Computed values

1. vapor-phase conversion of RuCl4 to Ru(N(CH3)2)Cl3 by protonolysis with HN(CH3)2 (byproduct HCl): transition-state theory with Eckart tunneling on ωB97M-V//ωB97X-D3(BJ) (remark: this method missed its lab check on rates; a ground state's spin is unsure) decadic logarithm of the reaction rate constant in cm³ per molecule per second at 100 °C in the high-pressure limit -16.3, decadic logarithm of the reaction rate constant in cm³ per molecule per second at 200 °C in the high-pressure limit -15.8, decadic logarithm of the reaction rate constant in cm³ per molecule per second at 300 °C in the high-pressure limit -15.4, decadic logarithm of the reaction rate constant in cm³ per molecule per second at 400 °C in the high-pressure limit -15.1
2. homogeneous gas reaction Sn(CH3)4 + Cl → Sn(CH2)(CH3)3 + HCl (abstraction by Cl): transition-state theory with Eckart tunneling on PBE0-D3(BJ)//ωB97X-D3(BJ) decadic logarithm of the reaction rate constant in cm³ per molecule per second at 100 °C in the high-pressure limit -9.4, decadic logarithm of the reaction rate constant in cm³ per molecule per second at 200 °C in the high-pressure limit -9.3, decadic logarithm of the reaction rate constant in cm³ per molecule per second at 300 °C in the high-pressure limit -9.3, decadic logarithm of the reaction rate constant in cm³ per molecule per second at 400 °C in the high-pressure limit -9.3
3. reaction of In(CH3)2I with HI to form In(CH3)I2 and CH4 in the gas phase: transition-state theory with Eckart tunneling on PBE0-D3(BJ)//ωB97X-D3(BJ) (remark: the same calculation in ωB97M-V missed its lab check on rates) decadic logarithm of the reaction rate constant in cm³ per molecule per second at 100 °C in the high-pressure limit -16.2, decadic logarithm of the reaction rate constant in cm³ per molecule per second at 200 °C in the high-pressure limit -15.6, decadic logarithm of the reaction rate constant in cm³ per molecule per second at 300 °C in the high-pressure limit -15.2, decadic logarithm of the reaction rate constant in cm³ per molecule per second at 400 °C in the high-pressure limit -14.9
4. reaction of Ta(CH3)2(OH)Cl2 with H2O to form Ta(CH3)(OH)2Cl2 and CH4 in the gas phase: transition-state theory with Eckart tunneling on r²SCAN-D4//ωB97X-D3(BJ) (remark: the same calculation in ωB97M-V missed its lab check on rates) decadic logarithm of the reaction rate constant in cm³ per molecule per second at 100 °C in the high-pressure limit -16.5, decadic logarithm of the reaction rate constant in cm³ per molecule per second at 200 °C in the high-pressure limit -16.0, decadic logarithm of the reaction rate constant in cm³ per molecule per second at 300 °C in the high-pressure limit -15.6, decadic logarithm of the reaction rate constant in cm³ per molecule per second at 400 °C in the high-pressure limit -15.3
5. the gas-phase ligand exchange ZrCl4 + GeH4 → ZrHCl3 + GeH3Cl: transition-state theory with Eckart tunneling on r²SCAN-D4//ωB97X-D3(BJ) (remark: not checked against measurements) decadic logarithm of the reaction rate constant in cm³ per molecule per second at 100 °C in the high-pressure limit -33.1, decadic logarithm of the reaction rate constant in cm³ per molecule per second at 200 °C in the high-pressure limit -28.8, decadic logarithm of the reaction rate constant in cm³ per molecule per second at 300 °C in the high-pressure limit -26.0, decadic logarithm of the reaction rate constant in cm³ per molecule per second at 400 °C in the high-pressure limit -24.0
6. gas-phase reaction between V(N(CH3)2)4 and Si2H6 that forms VH(N(CH3)2)3 and CH3N(CH3)SiH2SiH3: transition-state theory with Eckart tunneling on ωB97M-V//ωB97X-D3(BJ) (remark: not checked against measurements) decadic logarithm of the reaction rate constant in cm³ per molecule per second at 100 °C in the high-pressure limit -22.7, decadic logarithm of the reaction rate constant in cm³ per molecule per second at 200 °C in the high-pressure limit -21.2, decadic logarithm of the reaction rate constant in cm³ per molecule per second at 300 °C in the high-pressure limit -20.1, decadic logarithm of the reaction rate constant in cm³ per molecule per second at 400 °C in the high-pressure limit -19.4
7. the gas-phase protolysis Hf(CH3O)2Cl2 + CH3OH → Hf(CH3O)3Cl + HCl: transition-state theory with Eckart tunneling on PW6B95-D3(BJ)//ωB97X-D3(BJ) (remark: the same calculation in ωB97M-V missed its lab check on rates) decadic logarithm of the reaction rate constant in cm³ per molecule per second at 100 °C in the high-pressure limit -16.7, decadic logarithm of the reaction rate constant in cm³ per molecule per second at 200 °C in the high-pressure limit -16.3, decadic logarithm of the reaction rate constant in cm³ per molecule per second at 300 °C in the high-pressure limit -15.9, decadic logarithm of the reaction rate constant in cm³ per molecule per second at 400 °C in the high-pressure limit -15.7
8. gas-phase ligand exchange W((CH3)3CN)2(N(CH3)2)2 + Si2H6 → WH((CH3)3CN)2(N(CH3)2) + CH3N(CH3)SiH2SiH3: transition-state theory with Eckart tunneling on r²SCAN-D4//ωB97X-D3(BJ) (remark: not checked against measurements) decadic logarithm of the reaction rate constant in cm³ per molecule per second at 100 °C in the high-pressure limit -22.8, decadic logarithm of the reaction rate constant in cm³ per molecule per second at 200 °C in the high-pressure limit -21.5, decadic logarithm of the reaction rate constant in cm³ per molecule per second at 300 °C in the high-pressure limit -20.6, decadic logarithm of the reaction rate constant in cm³ per molecule per second at 400 °C in the high-pressure limit -19.9